r2SCAN+rVV10 run on PtSc6Cl10 (C2/m) finished: density = 3.49 g cm⁻³, energy above the convex hull of competing phases = 54 meV/atom, E_coh per atom = 4.74 eV per atom, Fermi-level density of states = 0.20 per eV per atom
optB86b-vdW run on LuZrO3Cl (P4/nmm) finished: density = 6.93 g cm⁻³, energy above the convex hull of competing phases = 61 meV/atom
r2SCAN+rVV10 run on RbIn4BrCl4 (P4) finished: density = 4.41 g cm⁻³, energy above the convex hull of competing phases = 68 meV/atom, E_coh per atom = 2.98 eV per atom
DFT (r2SCAN) run on rock-salt ZrH (Fm-3m) finished: density = 6.33 g cm⁻³, energy above the convex hull of competing phases = 126 meV/atom, E_coh per atom = 4.37 eV per atom, Fermi-level density of states = 0.78 per eV per atom